DFT (PBEsol) run on AlN3Ti4 MAX phase, Br at the N position (site 2 of 2), 16.7% Br-doped finished: calculated HOMO-LUMO gap = 0.000 eV
HSE06 hybrid DFT run on BaKSb (P31m), Sn at the Sb position (next to 3 Ba and 6 K), 1 of 18 replaced finished: calculated widest gap in the density of states around EF = 1.038 eV, calculated HOMO-LUMO gap = 1.038 eV, net spin magnetization integrated over the cell = 1 μ_B, highest spin magnetic moment among all atomic sites = 0.500 μ_B
DD-r2SCANH run on ordered In0.25Al0.75P (Pm), neutral In-on-P antisite (site 1 of 4), 32-atom host supercell (remark: doubtful) finished: calculated widest gap in the density of states around EF = 0.867 eV
MACE-MPA-0 (machine-learned potential) run on NiPt2 (100) (I4/mmm), 5.4 Å slab finished: surface energy per unit area = 1.89 J m⁻²
HSE06 hybrid DFT run on TaCo4Al3 (I4/mmm) finished: magnetic moment = 0.31 μB per atom
r2SCAN meta-GGA run on AgRu2Y4 (0001) (R-3m), 7.7 Å slab finished: vacuum work function = 2.62 eV
r2SCAN meta-GGA run on Ag3Hf3Hg2MgTi3 (Cmm2) finished: V/N = 19.1 Å3/atom
rVV10 run on Hf2S10Sn2Zr (Cm) (remark: doubtful: it relaxed to a cell whose proportions differ from the given one's by over 8%) finished: calculated widest gap in the density of states around EF = 0.208 eV, calculated HOMO-LUMO gap = 0.208 eV
vdW-DF-cx run on C8Hf4MoN8Zr11 (Fmm2) finished: density of states N(E) averaged over approximately EF ± 0.4 eV = 0.263 states/eV per atom
DFT (PBEsol) run on Mo3Nb2 (100) (C2/m), 19.4 Å slab finished: vacuum work function = 3.74 eV
r2SCAN meta-GGA run on AsMnSe4, neutral Mn vacancy in a sheet, relative to the pure elements, supercell of 36 atoms finished: energy of formation = 4.87 eV
HISS run on Cu4InPd (F-43m), Fe at the Cu position, 1 of 16 replaced finished: density of states N(E) averaged over approximately EF ± 0.4 eV = 0.257 states/eV per atom, degree of spin polarisation around EF = -2.75 %, net spin magnetization integrated over the cell = 3.573 μ_B, highest spin magnetic moment among all atomic sites = 3.563 μ_B
r2SCAN+SOC run on GaNV3 (Cmcm), neutral Ga-on-vanadium antisite (site 2 of 2), relative to the pure elements, supercell of 30 atoms finished: energy of formation = 2.21 eV
HSE06 hybrid DFT run on LaNi2Pd3 (P6/mmm) finished: density of states N(E) averaged over approximately EF ± 0.4 eV = 0.554 states/eV per atom
HSE06 hybrid DFT run on CuIn3La3Rh2 (10-10) (P-62m), 6.5 Å slab finished: vacuum work function = 2.67 eV
HSE06 hybrid DFT run on CGe3Si4 (11-20) (P3m1), 7.4 Å slab finished: calculated Eg (direct) = 1.101 eV
SG4 run on Ba3Pt3Sr (11-20) (R-3), 9.3 Å slab finished: vacuum work function = 2.28 eV
DFT (PBEsol) run on Pt2RbS3 (R-3m), Ag at the Pt position (6-fold site), 1 of 8 replaced finished: energy of substitution = 2.07 eV
r2SCAN+SOC run on Cu3La (P63/mmc) finished: V/N = 18.8 Å3/atom
r2SCAN meta-GGA run on C4HfSi2W (P3m1), Al at the Si position (site 1 of 2), 1 of 8 replaced finished: density of states N(E) averaged over approximately EF ± 0.4 eV = 0.314 states/eV per atom
HSE12s run on MgAgAs-type ErPtSb, neutral Sb vacancy, 24-atom host supercell (remark: doubtful: the run may have ended in a false, metastable or unconverged electronic or spin state) finished: density of states N(E) averaged over approximately EF ± 0.4 eV = 0.303 states/eV per atom, degree of spin polarisation around EF = -58.74 %, net spin magnetization integrated over the cell = 22.2 μ_B
PBEsol+DMFT run on A15 AlV3, Hg at the Al position, 1 of 8 replaced finished: largest long-lived d-shell local moment in the paramagnetic state = 0.467 μ_B, maximum short-time (τ = 0) d-shell moment = 1.966 μ_B
r2SCAN meta-GGA run on La3RhAl3Sn2 (P-62m) finished: density of states N(E) averaged over approximately EF ± 0.2 eV = 0.371 states/eV per atom
vdW-DF2 run on Fe7Mn (100) (I4/mmm), 9.9 Å slab finished: density of states N(E) averaged over approximately EF ± 0.2 eV = 1.024 states/eV per atom, degree of spin polarisation around EF = 14.03 %, highest spin magnetic moment among all atomic sites = 2.571 μ_B
HSE06 hybrid DFT run on Al2Ca3P4 (C2/c) finished: calculated widest gap in the density of states around EF = 1.921 eV, calculated HOMO-LUMO gap = 1.921 eV
HSE06 hybrid DFT run on C2FSc4 (11-20) (R-3m), 6.6 Å slab finished: vacuum work function = 3.08 eV
HSE06 hybrid DFT run on BaNiO3 (P63mc), Ag substituting for Ni, 1 in 6 finished: calculated HOMO-LUMO gap = 0.938 eV, net spin magnetization integrated over the cell = 1 μ_B, highest spin magnetic moment among all atomic sites = 0.262 μ_B
r2SCAN meta-GGA run on Fe2Ga2HfIr2Ti (P-4m2), neutral Ti vacancy, relative to the pure elements, supercell of 32 atoms (remark: doubtful) finished: energy of formation = 2.76 eV
MACE-MPA-0 (machine-learned potential) run on ordered Hg0.6Zn0.4Te (I-4m2) finished: formation energy per atom = -0.30 eV per atom
SevenNet-l3i5+D3(BJ) (machine-learned potential) run on BaAl2S4 (barium aluminum sulfide) (P4/nbm) finished: lowest ω_opt(Γ) (< 0 if imaginary) = 29.93 cm-1
MACE-MPA-0 (machine-learned potential) run on AgInSr6 (C2/m), neutral H in an interstitial position, relative to the pure elements, supercell of 32 atoms finished: energy of formation = -0.77 eV
r2SCAN meta-GGA run on PuAl2 (Fd-3m), neutral Al-on-Pu antisite, 24-atom cell, Pu-rich finished: energy of formation = 2.12 eV